According to r2SCAN+rVV10, HF-adsorbed a-HfO2 (15.1 HF/nm², initially bare surface) (1.20 nm² supercell) (remark: a rebuilt layer, which a real surface needn't reach; from a provisional projection; one patch of a glass that a learned potential made) has an avg. ICOHP (O–Hf back bonds, intact), before modification, surface O binding 2 added H of -4.04 eV and an average O-Hf back-bond ICOHP after surface modification (unbroken bonds, surface O with 2 added H) of -3.18 eV.